First-principles data

Formula; System; Theory; Remark; ΔG_TS2 (Si-O breaking + H transfer, T = 25 °C, relative to the free reactants) [kJ/mol]
Si–O bond cleavage in the silicon oxynitride cluster model Si(OSiH3)2(NH2)-OSiH3 by H3PO4 in aqueous solution; 3 added explicit waters, c(etchant) = 1 mol/L, along the associative path; r2SCAN-D4/SMD//B3LYP-D4; "this method missed its lab check; no saddle was found, so a constrained structure stands in for it"; 24.8